- chalcopyrite AgAlS2 [I-42d], Ru substituting for Al, 1 in 10: r²SCAN total spin moment per cell 1 μB, largest single-site spin moment (m$_{max}$) 0.616 μB
- Y3Si, (010) film, about 14 Å thick, with La for the outermost Y: GGA-PBEsol mean nearest-neighbour distance 2.918 angstrom, thickness between the outermost atoms 12.64 angstrom, distance from a substituted site to the nearest host atom in the film 2.953 angstrom
- ScHf$_{5}$N$_{6}$ [C2/m], neutral N monovacancy (site 2 of 2), supercell size: 36 atoms, reference: pure elements: HSE (remark: doubtful: it includes the strain energy of another functional's geometry) ΔE$_{f}$ 3.44 eV
- NbRu$_{2}$RhAl$_{2}$ [P4mm]: r²SCAN average DOS within approximately ±0.4 eV of the Fermi level 0.453 states/eV per atom
- AlB2N3 [P63mc], Si substituting for Al, 25% Si: r²SCAN cell length a 2.719 angstrom, c-axis lattice parameter 13.70 angstrom, mean distance between the dopant and its 4 nearest neighbours 1.840 angstrom, lattice volume change on a per-atom basis -1.226 %
- Ga3Al2P4Sb [Imm2], (010) surface, 7.9 Å film: MVS calculated VBM–CBM gap 1.07 eV
- MnPt$_{6}$Ni$_{5}$(001) surface [P2/m], thickness t = 6.5 Å: GGA-PBEsol magnetic moment per atom 0.73 μ_B/atom
- Ti2Ir6B [Fm-3m], neutral Ir vacancy, 36-atom cell, from the pure elements: r²SCAN (remark: doubtful) ΔE$_{f}$ 2.07 eV
- AgBS$_{2}$ [R3c]: r²SCAN enthalpy of formation -0.39 eV/atom
- CuAsTe3 [Cmc21], (100) surface, 8.5 Å film: HSE electron affinity 4.20 eV
- Mg$_{3}$Ir$_{2}$RhIn$_{3}$ [P$\bar{6}$2m], neutral In monovacancy, supercell size: 27 atoms, reference: pure elements: GGA-PBEsol (remark: doubtful) ΔE$_{f}$ 2.08 eV
- ZnRhF$_{6}$(10$\bar{1}$0) surface [R$\bar{3}$], thickness t = 4.3 Å: HSE (remark: doubtful: the gap is so narrow that the bands may be crossed or inverted) calculated VBM–CBM gap 0.10 eV
- Pt$_{2}$CuS$_{4}$ [P2/m], Zn substituting for Cu, 1 in every 4 substituted: r²SCAN substitution energy -0.24 eV
- VS [P-6m2], In substituting for V, 1 in 18: HSE (remark: doubtful: the cell isn't fully relaxed) substitution energy 4.67 eV
- CsTiSeS$_{2}$(100) surface [P$\bar{1}$], thickness t = 21.5 Å: HSE mean nearest-neighbour distance 2.540 angstrom, film thickness (nucleus to nucleus) 19.84 angstrom, shortest interatomic contact 2.145 angstrom
- MgZnSi$_{2}$O$_{6}$(001) surface [C2/c], thickness t = 5.0 Å: HISS calculated direct gap E$_{g}$,dir 5.546 eV